formula & system & method & remark & stable charge state across the band gap of bixbyite In$_2$O$_3$ [e] \\
\hline
O vacancy near the interface between amorphous Al$_2$O$_3$ and bixbyite In$_2$O$_3$(001), Al$_2$O$_3$ on top & 2.5 Å inside c-In$_2$O$_3$ (bixbyite) from interface #2, site with 4 In neighbours & r2SCAN meta-GGA & one site in one model; shallow levels aren't counted & 2 \\